Computed values

We ran DFT (r2SCAN) on Ga₂AuPd₂Sr (Cmmm, orthorhombic) and found that its volume per atom is 19.2 Å³/atom.
We ran r2SCAN+U on Na2Mn3F12 (P2) (remark: the magnetic order is undecided) and found that its largest atomic magnetic moment is 4.09 Bohr magnetons, its μ_0M_s is 0.58 T and its energy of the lowest non-ferromagnetic order relative to the ferromagnetic state is 0.0 meV per magnetic atom.
When CuLiO₂ (C2/m, monoclinic) is calculated with DFT (r2SCAN), the Bader charge on O is -1.09 e.
When Fe₈Ti₃Sc (P3m1, trigonal) is calculated with DFT (r2SCAN), the lowest optical phonon frequency at Γ is 130 cm-1 and the maximum zone-center phonon frequency without the nonanalytic correction is 375 cm-1.
We ran DFT (r2SCAN) on BaNb2(CN)6 (P6/mmm) and found that its crystal density is 3.31 g/cm³, its cohesive energy of the solid is 5.66 eV per atom and its N(EF) is 0.314 per eV per atom.
When BaCoSiO₄ (barium cobalt orthosilicate) (Pm, monoclinic) is calculated with r2SCAN+U, the calculated direct band gap is 3.08 eV.
Measurements on CrO2 (P42/mnm) find a saturation moment per atom of 0.677 μB. When CrO2 (I41/amd) is calculated with r2SCAN+U, the total magnetic moment per atom is 0.67 μB per atom.
In experiments on Mg(OH)2 (P-3m1), the density is 2.37 g/cm³. We ran rVV10 on Mg(OH)2 (Fdd2) and found that its crystal density is 2.55 g/cm³.
We ran an optimally tuned hybrid (PBE-based, with a spin-orbit correction) on CuAcCl₄ (I4₁/a, tetragonal) and found that its calculated band gap indirectness (E_dir − Eg) from the optimally tuned hybrid is 0.07 eV.
When CsSrCl₃ (cesium strontium chloride) (Pnma, orthorhombic) is calculated with DFT (PBE), the calculated energy band gap is 5.27 eV.
When AlSrGeCl (P3m1, trigonal) is calculated with hybrid DFT (HSE06), the E_f is -1.08 eV per atom.
When In₂FeMnO₆ (Pc, monoclinic) is calculated with r2SCAN+U, the largest atomic magnetic moment is 3.95 Bohr magnetons, the μ_0M_s is 0.41 T and the energy of the lowest non-ferromagnetic order relative to the ferromagnetic state is -61 meV per magnetic atom.